First-principles data

At the vdW-DF2 level, fluorite-type PbO2 (at 4.5 GPa) shows a density of states within about 0.2 eV of the Fermi energy of 0.431 states/eV per atom and a Fermi velocity averaged over the Fermi surface of 1.851 10⁵ m/s.
At the PBEsol level, Fe7Ni in Pmmm shows a density of states within about 0.2 eV of the Fermi energy of 1.180 states/eV per atom, a spin polarization near E_F of -11.56 % and a largest local magnetic moment (spin contribution) of 2.539 Bohr magnetons.
According to r2SCAN, CdNi4Ga3 in R-3m has a density of states within about 0.2 eV of the Fermi energy of 0.414 states/eV per atom.
According to LDA, Pd2Pt4Ge3 in Amm2 (+1% uniaxial strain along [010]) has a density of states within about 0.2 eV of the Fermi energy of 0.238 states/eV per atom.
According to r2SCAN, Sc5Co4Ga in P4/mmm has a density of states within about 0.2 eV of the Fermi energy of 0.375 states/eV per atom, a spin polarization near E_F of 10.34 % and a largest local magnetic moment (spin contribution) of 1.297 Bohr magnetons.
According to PBEsol, BaEu4Y4 in I4/mmm has a density of states within about 0.2 eV of the Fermi energy of 1.647 states/eV per atom, a spin polarization near E_F of 14.51 %, a shear modulus (VRH average) of 14.34 GPa, an isotropic Young's modulus in the Voigt–Reuss–Hill (VRH) scheme of 36.04 GPa, an elastic tensor component C11 of 49.11 GPa and an elastic tensor component C12 of 3.47 GPa.
According to MS2, In3AlN3P in P3m1 has a density of states within about 0.2 eV of the Fermi energy of 0.086 states/eV per atom.
According to OFR2, Sc2Pb in P4/nmm (lattice parameters set to Sc2Sb values) has a density of states within about 0.2 eV of the Fermi energy of 0.625 states/eV per atom.
At the PBEsol level, Ta3W2Mo3 in Immm (+0.8% uniaxial strain along [010]) shows a density of states within about 0.2 eV of the Fermi energy of 0.457 states/eV per atom, a strain energy of 0.886 meV per atom and a σ (uniaxial, tension positive) of 2.357 GPa.
At the MS0 level, Cd2SnSiAs4 in I-42m shows a density of states within about 0.2 eV of the Fermi energy of 0.056 states/eV per atom.
According to HSE06, Nb2PtCo3 in R-3m (uniaxially strained by +2% along [1-100]) has a density of states within about 0.2 eV of the Fermi energy of 0.521 states/eV per atom.
According to PBEsol, Zr3In2 in R-3m (lattice parameters set to Ti3In2 values) has a density of states within about 0.2 eV of the Fermi energy of 0.884 states/eV per atom.
According to LAK, Ru3ZnSi2 in P4/mmm has a density of states within about 0.2 eV of the Fermi energy of 0.576 states/eV per atom.
According to MS-PBEl, SrP in C2/m has a density of states within about 0.2 eV of the Fermi energy of 0.489 states/eV per atom.
At the BEEF-vdW level, ZrScB4 in P6/mmm shows a density of states within about 0.2 eV of the Fermi energy of 0.244 states/eV per atom.
At the HSE06 level, Nb2WCo5 in Imm2 shows a density of states within about 0.2 eV of the Fermi energy of 0.643 states/eV per atom.
According to HSE06, Y5SiSe4 in I4/m has a density of states within about 0.2 eV of the Fermi energy of 0.372 states/eV per atom.
According to r2SCAN, CoNiCu4Al4 in Cm (+0.5% uniaxial strain along [001]) has a density of states within about 0.2 eV of the Fermi energy of 0.510 states/eV per atom, a strain energy of 0.120 meV per atom and a σ (uniaxial, tension positive) of 0.711 GPa.
At the HSE06 level, Pt3Al in Pm-3m (ε_biax = +1% in the (111) plane) shows a density of states within about 0.2 eV of the Fermi energy of 0.506 states/eV per atom and a Fermi velocity averaged over the Fermi surface of 5.328 10⁵ m/s.
At the r2SCAN level, MnCo2Si in Fm-3m (on the lattice of MnRh2Si) shows a density of states within about 0.2 eV of the Fermi energy of 0.530 states/eV per atom, a Fermi velocity averaged over the Fermi surface of 3.881 10⁵ m/s, a spin polarization near E_F of 19.29 %, a shear modulus (VRH average) of 59.71 GPa, an isotropic Young's modulus in the Voigt–Reuss–Hill (VRH) scheme of 139.7 GPa and an elastic tensor component C11 of 136.8 GPa.
According to LDA, YbPd2Pt in P4/mmm (remark: doubtful: the average over energy may be far from the value at the Fermi level itself, and can even change the other way) has a density of states within about 0.2 eV of the Fermi energy of 4.906 states/eV per atom.
According to HSE06, L12 PdCu3 in Pm-3m (uniaxially strained by +2% along [001]) has a density of states within about 0.2 eV of the Fermi energy of 0.252 states/eV per atom and a Fermi velocity averaged over the Fermi surface of 10.12 10⁵ m/s.
At the PBEsol level, Ti6NiAl in Pm-3 (+1% biaxial strain in the (001) plane, other dimensions held) shows a density of states within about 0.2 eV of the Fermi energy of 1.388 states/eV per atom, a strain energy of 2.789 meV per atom and an average in-plane stress (tensile positive) of 2.821 GPa.
At the r²SCAN+rVV10 level, Ni2PbGa2 in P6_3/mmc (lattice parameters set to Pt2PbGa2 values) shows a density of states within about 0.2 eV of the Fermi energy of 0.471 states/eV per atom.